Simulation summary

formula	space group	functional	result
BiAsSe$_{3}$	No. 160	r2SCAN and r2SCAN+rVV10	high-frequency dielectric constant ε$_{∞}$ 21.1; ionic part of the relative permittivity 381; refr. index 4.59; birefringence δ 1.260; reflectance R (hν < E$_{g}$) 0.413; electronic polarizability α$_{e}$ 27.0 Å³ per formula unit
Li$_{16}$Ta$_{2}$ON$_{8}$	No. 148	DFT-HSE06	high-frequency dielectric constant ε$_{∞}$ 4.20; refr. index 2.05; birefringence δ 0.015; reflectance R (hν < E$_{g}$) 0.118; electronic polarizability α$_{e}$ 31.7 Å³ per formula unit
GeMoO$_{4}$	No. 109	DFT-HSE06	high-frequency dielectric constant ε$_{∞}$ 6.92; refr. index 2.63; birefringence δ 0.219; reflectance R (hν < E$_{g}$) 0.202; electronic polarizability α$_{e}$ 9.93 Å³ per formula unit
MnC₆N₂H₄Br₂	P2₁	DFT-HSE06	high-frequency dielectric constant ε$_{∞}$ 3.08; refr. index 1.75; birefringence δ 0.208; reflectance R (hν < E$_{g}$) 0.075; electronic polarizability α$_{e}$ 21.4 Å³ per formula unit
BaRu$_{2}$Xe$_{5}$F$_{22}$	No. 69	r2SCAN and HSE06	high-frequency dielectric constant ε$_{∞}$ 2.39; ionic part of the relative permittivity 3.48; refr. index 1.55; birefringence δ 0.120; reflectance R (hν < E$_{g}$) 0.046; electronic polarizability α$_{e}$ 43.1 Å³ per formula unit
CsVOF$_{3}$	No. 55	DFT-HSE06	high-frequency dielectric constant ε$_{∞}$ 2.42; refr. index 1.56; birefringence δ 0.054; reflectance R (hν < E$_{g}$) 0.047; electronic polarizability α$_{e}$ 7.93 Å³ per formula unit
Ba$_{3}$PtS$_{2}$	No. 71	r2SCAN and r2SCAN+rVV10	high-frequency dielectric constant ε$_{∞}$ 5.79; ionic part of the relative permittivity 8.43; refr. index 2.41; birefringence δ 0.065; reflectance R (hν < E$_{g}$) 0.170; electronic polarizability α$_{e}$ 28.5 Å³ per formula unit
Mg$_{3}$Cr$_{2}$O$_{8}$	No. 20	DFT-HSE06	high-frequency dielectric constant ε$_{∞}$ 3.82; refr. index 1.95; birefringence δ 0.055; reflectance R (hν < E$_{g}$) 0.104; electronic polarizability α$_{e}$ 16.3 Å³ per formula unit
Ag$_{2}$CdGeTe$_{4}$	No. 82	r2SCAN and r2SCAN+rVV10	high-frequency dielectric constant ε$_{∞}$ 11.7; ionic part of the relative permittivity 2.22; refr. index 3.42; birefringence δ 0.085; reflectance R (hν < E$_{g}$) 0.300; electronic polarizability α$_{e}$ 47.2 Å³ per formula unit
Co2In2O7	I41/amd	r2SCAN+U and HSE06	high-frequency dielectric constant ε$_{∞}$ 8.14; ionic part of the relative permittivity 10.5; refr. index 2.85; birefringence δ 0.066; reflectance R (hν < E$_{g}$) 0.231; electronic polarizability α$_{e}$ 18.8 Å³ per formula unit
Rb$_{2}$CoS$_{2}$	No. 72	r2SCAN+rVV10 and HSE06	high-frequency dielectric constant ε$_{∞}$ 3.78; ionic part of the relative permittivity 3.08; refr. index 1.94; birefringence δ 0.233; reflectance R (hν < E$_{g}$) 0.103; electronic polarizability α$_{e}$ 15.8 Å³ per formula unit
Mg$_{2}$SnSiAs$_{4}$	No. 82	DFT-HSE06	high-frequency dielectric constant ε$_{∞}$ 8.88; refr. index 2.98; birefringence δ 0.094; reflectance R (hν < E$_{g}$) 0.247; electronic polarizability α$_{e}$ 34.9 Å³ per formula unit